Within PW91, CaMn4O8 in R-3m, no. 166 (biaxially strained by +0.5% in the (0001) plane) is found to have a near-Fermi-level density of states (DOS, window half-width ≈ 0.4 eV) of 0.405 states/eV per atom, a spin polarization ratio near the Fermi energy of -99.61 % and a largest atomic spin magnetic moment of 2.372 Bohr magnetons.
Within GGA-PBEsol, Nb2CN in P-3m1, no. 164 (P-3m1 chemical order, 25% hetero-pairs) is found to have a near-Fermi-level density of states (DOS, window half-width ≈ 0.4 eV) of 0.399 states/eV per atom and a configurational energy relative to the ordered P-3m1 structure containing 8% unlike pairs of -24.07 meV per atom.
CrGa2O4 in Fd-3m, no. 227 was studied in GGA-PBEsol (remark: not the ground state; doubtful), where its near-Fermi-level density of states (DOS, window half-width ≈ 0.4 eV) equals 0.491 states/eV per atom.
Fe3Co4PtNi4 in Pmm2, no. 25 was studied in LDA, where its near-Fermi-level density of states (DOS, window half-width ≈ 0.4 eV) equals 1.062 states/eV per atom, its spin polarization ratio near the Fermi energy equals -19.80 % and its largest atomic spin magnetic moment equals 2.623 Bohr magnetons.
Ta7NbC2N2 in Pm was studied in r²SCAN+SOC, where its near-Fermi-level density of states (DOS, window half-width ≈ 0.4 eV) equals 0.363 states/eV per atom.
Within GGA-PBE, HfNbO4 in Pmmn, no. 59 (biaxially strained by +0.5% in the (001) plane) (remark: doubtful: the average over energy may be far from the value at the Fermi level itself, and can even change the other way) is found to have a near-Fermi-level density of states (DOS, window half-width ≈ 0.4 eV) of 0.511 states/eV per atom.
Within vdW-DF, Nb3S4 in P63/m, no. 176 is found to have a near-Fermi-level density of states (DOS, window half-width ≈ 0.4 eV) of 0.490 states/eV per atom.
Within GGA-PBEsol, WMoN2 in P-3m1, no. 164 is found to have a near-Fermi-level density of states (DOS, window half-width ≈ 0.4 eV) of 0.367 states/eV per atom and a configurational energy relative to the ordered P3m1 structure containing 12% unlike pairs of 0.428 meV per atom.
W2GeSi3 in Imma, no. 74 was studied in GGA-PBEsol, where its near-Fermi-level density of states (DOS, window half-width ≈ 0.4 eV) equals 0.173 states/eV per atom.
Within WC, TaSi3C4 in P3m1 (+1.5% uniaxial strain along [11-20]) is found to have a near-Fermi-level density of states (DOS, window half-width ≈ 0.4 eV) of 0.155 states/eV per atom.
Ta3Nb5N8 in P3m1 (-2.4% biaxial strain in the (0001) plane, other dimensions held) was studied in GGA-PBEsol, where its near-Fermi-level density of states (DOS, window half-width ≈ 0.4 eV) equals 0.095 states/eV per atom, its E_strained − E_unstrained equals 35.11 meV per atom and its avg. in-plane stress (+ = tension) equals -22.85 GPa.
Within GGA-PBE, Mn2PtCdSb2 in Pm, no. 6 is found to have a near-Fermi-level density of states (DOS, window half-width ≈ 0.4 eV) of 0.370 states/eV per atom and a largest atomic spin magnetic moment of 3.905 Bohr magnetons.
TiNb2Mo3N6 in P3m1 was studied in r²SCAN, where its near-Fermi-level density of states (DOS, window half-width ≈ 0.4 eV) equals 0.426 states/eV per atom.
Within GGA-PBE, Zr6CAs5 in C2/m, no. 12 (remark: doubtful) is found to have a near-Fermi-level density of states (DOS, window half-width ≈ 0.4 eV) of 0.350 states/eV per atom.
V2Se3Te in P3m1, no. 156 (lattice parameters set to Ta2Se3Te values) was studied in GGA-PBE, where its near-Fermi-level density of states (DOS, window half-width ≈ 0.4 eV) equals 0.608 states/eV per atom, its spin polarization ratio near the Fermi energy equals 17.34 % and its largest atomic spin magnetic moment equals 1.086 Bohr magnetons.
Mg10GeBi in C2, no. 5 (+2.4% biaxial strain in (001), no Poisson relaxation) was studied in LDA, where its near-Fermi-level density of states (DOS, window half-width ≈ 0.4 eV) equals 0.425 states/eV per atom and its avg. in-plane stress (+ = tension) equals 2.202 GPa.
Within LDA, Ti4CN in P2/c, no. 13 is found to have a near-Fermi-level density of states (DOS, window half-width ≈ 0.4 eV) of 0.584 states/eV per atom.
Sc2Ge2Te5 in P3m1, no. 156 (P3m1 chemical order, 14% hetero-pairs) was studied in rev-vdW-DF2, where its near-Fermi-level density of states (DOS, window half-width ≈ 0.4 eV) equals 0.364 states/eV per atom and its configurational energy relative to the ordered P-3m1 structure containing 29% unlike pairs equals 21.90 meV per atom.
Mn2CoPtNi12 in I4/mmm, no. 139 was studied in WC, where its near-Fermi-level density of states (DOS, window half-width ≈ 0.4 eV) equals 1.289 states/eV per atom, its spin polarization ratio near the Fermi energy equals -32.82 % and its largest atomic spin magnetic moment equals 3.127 Bohr magnetons.
Within PBE+D3(BJ), VNb3S4Se4 in P-3m1 (-2% biaxial strain in the (0001) plane) is found to have a near-Fermi-level density of states (DOS, window half-width ≈ 0.4 eV) of 0.518 states/eV per atom, a spin polarization ratio near the Fermi energy of 0.51 %, an E_strained − E_unstrained of 9.145 meV per atom and an avg. in-plane stress (+ = tension) of -3.822 GPa.
Within GGA-PBEsol, Hf2Zr3Ti3Si8 in Pmm2, no. 25 (under 6 GPa) is found to have a near-Fermi-level density of states (DOS, window half-width ≈ 0.4 eV) of 0.513 states/eV per atom.
PbGe5 in C2/m, no. 12 (uniaxial strain ε = -1.5% along [100]) was studied in GGA-PBE, where its near-Fermi-level density of states (DOS, window half-width ≈ 0.4 eV) equals 0.218 states/eV per atom and its uniaxial stress (+ tensile, − compressive) equals -1.147 GPa.
Within GGA-PBEsol, Pa3Sb4 in I-43d, no. 220 (uniaxial strain ε = +1% along [110]) is found to have a near-Fermi-level density of states (DOS, window half-width ≈ 0.4 eV) of 2.167 states/eV per atom, an E_strained − E_unstrained of 1.002 meV per atom and a uniaxial stress (+ tensile, − compressive) of 1.154 GPa.
Hf3ZrN2 in Immm, no. 71 was studied in r²SCAN, where its near-Fermi-level density of states (DOS, window half-width ≈ 0.4 eV) equals 0.395 states/eV per atom.